Computed values

rev-vdW-DF2 predicts that the CH<sub>3</sub>CH<sub>2</sub>OH* → CH<sub>3</sub>CH<sub>2</sub>O* + H* step on the (0001) facet of Ru precovered with 0.6 p-cymene per nm² (1.59 nm² cell, cymene: p-cymene) (remark: this method missed its lab check on clean surfaces' barriers; the clean surface's cell may differ in width) has a transition-state energy relative to that on the clean surface, both referenced to the gas phase of -0.12 eV.
rev-vdW-DF2 predicts that the reaction AlH3(N(CH3)3)* → AlH2(N(CH3)3)* + H* on Al/Ir-terminated IrAl(110) precovered with 6.8 Cl per nm² (surface cell area 1.02 nm²) (remark: this method missed its lab check on clean surfaces' barriers; the saddle has no imaginary mode on a rigid slab) has a transition-state energy relative to that on the clean surface, both referenced to the gas phase of 0.33 eV.
RPBE//rev-vdW-DF2 predicts that HCOOH* dissociating to HCO* + OH* on Ir(111) carrying 1.9 preadsorbed (EtCp) per square nanometre (surface cell area 1.61 nm²) (remark: it binds differently on the clean surface; the clean surface's cell may differ in width) has a transition-state energy relative to that on the clean surface, both referenced to the gas phase of 0.19 eV.
optB88-vdW//rev-vdW-DF2 predicts that the reaction Ti(N(CH3)2)2Cl2* + H* → Ti(N(CH3)2)Cl2* + HN(CH3)2* on Al-terminated Al3Ti(110) precovered with 17.1 H per nm² (1.4 nm² cell) (remark: the same calculation in rev-vdW-DF2 missed its lab check on clean surfaces' barriers; the surface itself rearranges; the layer rearranges into a higher form than its reference, and a lower one may exist; the search may have missed a lower arrangement of the layer) has a transition-state energy relative to that on the clean surface, both referenced to the gas phase of 0.91 eV.